Computed values

HISS predicts that a (110) thin film of HfZrAg2 (roughly 7 Å in thickness, outermost Zr sites occupied by Nb) has a calculated VBM–CBM gap of 0.00 eV. GGA-PBEsol predicts that a neutral vacant Ir site in La2Ir3Ga (R-3m) (24 atoms per supercell, pure elements as reference) has a defect formation energy of 1.80 eV.